compound, symmetry, method, result
Sr2LaSe3, P-3m1, r2SCAN+rVV10, free-carrier plasma frequency 2.80 eV; √⟨v_F²⟩ 5.55 ×10⁵ m/s; resistivity–mean free path product (ρλ) 35.2 ×10⁻¹⁶ Ω m²; minimum plasma energy ħω_p 1.29 eV; largest intraband plasma frequency 3.31 eV; resistivity scaling figure of merit ρλ for the best axis 25.3 ×10⁻¹⁶ Ω m²
Na2Si3O7 (disodium trisilicate), C2/c, r2SCAN shifted to the HSE06 gap, "n (λ = 589 nm, E at 20° to c) 1.62; real part of the refractive index at 589 nm with the electric field 33° off the a axis 1.63; refractive index at 589 nm for light polarized along b 1.64"
MgHgTe2, P-4m2, r2SCAN+rVV10, VB1–VB2 splitting 0.00 eV
Mg4Cu5Zn, P4/mmm, r2SCAN, unscreened Drude plasma frequency ħω_p 8.26 eV; smallest principal Drude plasma energy ħω_p 7.61 eV; energy of the lowest-lying plasmon 12.29 eV; plasmonic figure of merit −ε′/ε″ at 633 nm 0.87; solar absorptivity of the opaque material 20 %; visible transmittance T_vis at a film thickness of 10 nm 24 %